First-principles data

r2SCAN meta-GGA run on tetragonal Ag2BeSnSe4 (I-4), temperature: 300 finished: κL,c(300 K) from DFT (r2SCAN) + phonon BTE = 0.68 W m⁻¹ K⁻¹
r²SCAN with spin-orbit coupling run on α-Bi2O2(SeO3) finished: electronic band gap Eg at the r²SCAN+SOC level = 3.02 eV
HSE06+D3 run on trigonal Bi2Te (P-3m1) finished: computed band gap Eg = 0.00 eV
r2SCAN meta-GGA run on W5N6 (P63/mcm) finished: E_f = -0.51 eV/atom
r2SCAN meta-GGA run on tetragonal Ga4GeSb2Te (I-42m) finished: lattice thermal conductivity κa at room temperature from r2SCAN BTE calculations = 13.40 W m⁻¹ K⁻¹, phonon thermal conductivity along b at room temperature from r²SCAN Boltzmann transport calculations = 13.40 W m⁻¹ K⁻¹, κL,c(300 K) from DFT (r2SCAN) + phonon BTE = 12.40 W m⁻¹ K⁻¹, phonon mean free path at which the normalized cumulative κL reaches 0.5 (BTE with r2SCAN, T = 300 K) = 126.4 nm, average lattice thermal conductivity κL at room temperature without isotope scattering (Boltzmann transport equation, r2SCAN) = 13.36 W m⁻¹ K⁻¹, r2SCAN BTE 4ph share of heat-carrying phonon scattering at room temperature = 10.4 %
HSE06, on the structure from r²SCAN+U, of the electrons alone, at long wavelengths run on monoclinic CaLa2CoO6 (P2_1/c) finished: n_HSE06 = 2.246, birefringence at the HSE06 level = 0.041
r2SCAN meta-GGA run on tetragonal Cd4BeTe5 (I-4) finished: ρ = 5.65 g/cc, E_hull (compound itself excluded from the hull) = 14 meV per atom, E_coh = 2.48 eV/atom
perturbation theory (r²SCAN) run on orthorhombic NaCuSe2 (Pnnm), temperature: 600, bands: hse06, carriers: holes, doping: 19 finished: optical dielectric constant (AMSET input) = 11.5